Calculated properties

Ta4AlGe (I422) was studied in r2SCAN+D3(BJ), where its density of states within about 0.2 eV of the Fermi level equals 0.545 states/eV per atom.
Within DFT (r2SCAN), the (110) facet of FeMn₄Ni₄Pt (#99) (thickness t = 6.1 Å) is found to have a density of states within about 0.2 eV of the Fermi level of 0.560 states/eV per atom, a spin polarisation near the Fermi level of -46.32 % and a largest spin moment on one atom of 4.039 μB.
Within DFT (r2SCAN), the (112̄0) facet of CIrV₂ (#160) (thickness t = 8.5 Å) is found to have a density of states within about 0.2 eV of the Fermi level of 0.791 states/eV per atom.
Within DFT (PBEsol), the (010) facet of N₆TaTi₂Zr₃ (#12) (thickness t = 14.0 Å) is found to have a density of states within about 0.2 eV of the Fermi level of 0.429 states/eV per atom.